Calculated properties

At the RPBE//rev-vdW-DF2 level, cyclo[CCCHCHCHCH](ads) + O(ads) → cyclo[CCCCHCHCH](ads) + OH(ads) on Ir(211) (remark: the barrier may be too low, as DFT didn't follow the whole path) shows a transition-state energy relative to the separately adsorbed reactants of 1.78 eV. According to optB88-vdW//rev-vdW-DF2, the reaction MoO₂Cl₂* + B* → MoO₂Cl* + BCl* on the Mo(321) surface (remark: the same calculation in rev-vdW-DF2 missed its lab check; only an estimate, as no saddle converged) has a transition-state energy relative to the separately adsorbed reactants of 1.24 eV. At the optB88-vdW//rev-vdW-DF2 level, the reaction Ru(hfac)2(CO)2* + O* → Ru(hfac)(CO)2* + CF3C(O)2CHC(CF3)O* on Ru(0001) (hfac: hexafluoroacetylacetonate) (remark: the same calculation in rev-vdW-DF2 missed its lab check; only an estimate, as no saddle converged) shows a transition-state energy relative to the separately adsorbed reactants of 1.98 eV. At the optB88-vdW//rev-vdW-DF2 level, the reaction RhCl₂* + H* → RhCl* + HCl* on the Rh(111) surface (remark: the same calculation in rev-vdW-DF2 missed its lab check; only an estimate, as no saddle converged) shows a transition-state energy relative to the separately adsorbed reactants of 1.66 eV. According to optB88-vdW//rev-vdW-DF2, the reaction Ta(CH₃)₄Cl* + H* → Ta(CH₃)₃Cl* + CH₄* on Al-terminated Al₃Ta(110) (remark: the same calculation in rev-vdW-DF2 missed its lab check; a lower path, on which other bonds change too, may exist; a lower minimum lies just before the saddle) has a transition-state energy relative to the separately adsorbed reactants of 0.64 eV.